Computed values

transition-state theory on optB88-vdW//r²SCAN+rVV10 (no better than guessing on published processes) run on bare Mo(110) versus 4H-SiC(0001), with one H on each top Si atom, initial uptake of MoOCl4 with no inhibitor, precursor partial pressure 10 Pa (remark: r2SCAN+rVV10 missed its lab check on sticking probabilities; first steps on ideal surfaces, not a film's selectivity; the limits are for a further step that takes 1 s or no time; this approach missed its lab check on selectivity; uptake on Mo(110) may be too high) finished: lower limit of log10 of the uptake rate on Mo(110) over that on H-terminated SiC (400 °C) = 13.3, lower limit of log10 of the uptake rate on Mo(110) over that on H-terminated SiC (550 °C) = 11.7, upper limit of log10 of the uptake rate on Mo(110) over that on H-terminated SiC (400 °C) = 14.9, upper limit of log10 of the uptake rate on Mo(110) over that on H-terminated SiC (550 °C) = 15.2